{"formula": "Si/Si1−xGex (x = 0.65625), coherently strained to (001)-oriented Si0.78125Ge0.21875", "xc": "HSE06 + spin-orbit coupling", "electron barrier from Si into Si0.34375Ge0.65625 [eV]": 0.374, "hole barrier from Si into Si0.34375Ge0.65625 [eV]": -0.577, "calculated E_g(Si) [eV]": 0.979, "calculated E_g(Si0.34375Ge0.65625) [eV]": 0.776}
{"formula": "Hg0.25Zn0.6875Cd0.0625S0.5Se0.5/Cd0.8125Mg0.1875S0.5625Se0.4375, coherently strained to (001)-oriented InP", "xc": "HSE06 + spin-orbit coupling", "electron barrier from Hg0.25Zn0.6875Cd0.0625S0.5Se0.5 into Cd0.8125Mg0.1875S0.5625Se0.4375 [eV]": 0.097, "hole barrier from Hg0.25Zn0.6875Cd0.0625S0.5Se0.5 into Cd0.8125Mg0.1875S0.5625Se0.4375 [eV]": 0.403, "calculated E_g(Hg0.25Zn0.6875Cd0.0625S0.5Se0.5) [eV]": 1.565, "calculated E_g(Cd0.8125Mg0.1875S0.5625Se0.4375) [eV]": 2.065}